HSE03 run on Ca1 La4 Mg5(101) surface (P4/mmm), thickness t = 15.4 Å finished: E_vac − EF = 2.93 eV
PBEsol run on Cu1 Mg2 Y2 (C2/c), neutral Mg vacancy, 30-atom simulation cell finished: density of states within about 0.4 eV of the Fermi energy = 0.898 states/eV per atom
r²SCAN run on CdAs2 (P21/c) finished: cell length a = 9.934 Å, b-axis lattice constant = 8.051 Å, unit-cell edge length c = 8.458 Å, calculated density = 5.272 g/cc, average nearest-neighbor distance = 2.498 Å, ∠(a, c) of the conventional cell = 102.4 ° [lab value: CdAs2 (tetragonal, I4122): density = 5.88 g/cm³]
OFR2 run on Hg1 P2 Sr2 (Cmc2_1), Sb replacing P (8-fold site), on 1 of 12 sublattice sites (remark: doubtful: it includes the strain energy of another functional's geometry) finished: substitution energy = 0.30 eV